r2SCAN shifted to the HSE06 gap + SOC predicts that BiCd2F8K [Pmmm] has a refractive index at long wavelengths of 1.65, an electronic permittivity of 2.72, a refractive index at 589 nm of 1.67, a birefringence at long wavelengths of 0.022, a birefringence at 589 nm of 0.024 and a Abbe number of 40. r2SCAN+rVV10 predicts that FrZnCmS3 [Cmcm] has a volume of 28.3 Å³/atom. DFT (r2SCAN) gives Ca3Ga2Ni2 [Pbcm] a field gradient Vzz (Ni) of -3.47 ×10²¹ V/m², a field gradient's asymmetry (Ni) of 0.50, a quadrupole coupling size (Ni) of 13.6 MHz and a highest NQR line (Ni) of 7.07 MHz. r2SCAN+rVV10 predicts that Cl4FrTl3 [Cmmm] has an electron mass (along c) of 0.34 m_e, an electron mass (along a) of 0.37 m_e and an electron mass (along b) of 2.2 m_e. DFT (r2SCAN) gives CCo2GaMn [P4/mmm] an electrons per atom (filled shells, Mn 3d) of 5.7, a band centre from the Fermi level (filled shells, Mn 3d) of -2.68 eV, an electrons per atom (filled shells, Co 3d) of 7.7, a band centre from the Fermi level (filled shells, Co 3d) of -2.54 eV, an electrons per atom (filled shells, Ga 4s) of 1.3 and a band centre from the Fermi level (filled shells, Ga 4s) of -7.55 eV. DFT (r2SCAN) gives Zn2GeO4 [R-3] an electron density of states mass of 0.31 m_e, an effective density of conduction states at 300 K of 4.2e+18 per cm³, a distance to the next conduction band of 2.70 eV, a hole mass of 5.5 m_e, a hole density of states mass of 8.4 m_e and an effective density of valence states at 300 K of 6.1e+20 per cm³. DFT (r2SCAN) predicts that Cu9Zn2Ge [P4/mmm] has an elastic constant (C11) of 190 GPa, an elastic constant (C12) of 117 GPa, an elastic constant (C13) of 136 GPa, an elastic constant (C33) of 174 GPa, an elastic constant (C44) of 84.6 GPa and an elastic constant (C66) of 70.6 GPa. DFT (r2SCAN) gives Cr5Pt3 [Cmmm] a states at Fermi level with spin-orbit coupling of 0.52 per eV per atom and a cohesive energy with spin-orbit coupling of 4.44 eV/atom. hybrid DFT (HSE06) predicts that CoNPPa [P4/nmm] has a sizes of the largest moments within atomic spheres (Co) of 1.33 μB. DFT (r2SCAN) gives Dy3S4 [I-43d] a nearest neighbours (Dy–S) of 2.76 Å. DFT (r2SCAN) predicts that NaP2Pd4 [Cmmm] has a colour CIELAB (L*) of 79, a colour CIELAB (a*) of 0.00, a colour CIELAB (b*) of 2 and a colour CIELAB (C*) of 2. DFT (r2SCAN) predicts that Au3PdY2 [Pmm2] has a width of hyperbolic range of 0.00 eV and a mean interband ε2 from 800 to 2500 nm of 23. DFT (r2SCAN) gives NiScZn3 [Pm-3m] a quadrupole coupling size (Ni) of 3.46 MHz and a highest NQR line (Ni) of 1.73 MHz. DFT (r2SCAN) predicts that Ag2HgSF2 [Cmcm] has an energy above hull of 38 meV/atom, a cohesive energy of 2.69 eV/atom, a density of 7.08 g/cm³ and a formation energy with spin-orbit coupling of -0.865 eV/atom. DFT (r2SCAN) predicts that ScPtGaAl [Cmc21] has a states at the Fermi level of 0.34 per eV per atom. DFT (r2SCAN) predicts that LaPt2Al2 [I4/mmm] has a shear modulus of 23.7 GPa, a Young's modulus of 66.8 GPa, a Poisson ratio of 0.41, a density of 9.83 g/cm³, a hydrostatic bulk modulus of 123 GPa and a universal anisotropy index of 1.4.